Calculated properties

DD-RSH-CAM with spin-orbit coupling gives SiBr2Cl2 [#15] a theoretical energy band gap of 7.71 eV.
r2SCAN predicts that Ni2NbSn [Fm-3m] has a theoretical energy band gap of 0.00 eV. Experimentally, Ni2NbSn (Fm-3m) has a band gap of 0 eV (Heusler, a metal, no gap).
HSE06 predicts that NaCaP [P-62m] has a theoretical energy band gap of 2.05 eV.
r2SCAN predicts that Ca2Sb [#139] has a theoretical energy band gap of 0.10 eV.
HSE06 gives Ba3Si4P6 [P21/m] a theoretical energy band gap of 1.08 eV.
r2SCANh predicts that KCuZnTe2 [I-4m2] has a theoretical energy band gap of 1.88 eV.
HSE06 with spin-orbit coupling predicts that Hg3Bi4Sb2 [#164] has a theoretical energy band gap of 0.00 eV.
r2SCAN gives Hf3Pt4Sb4 [#215] a theoretical energy band gap of 1.32 eV.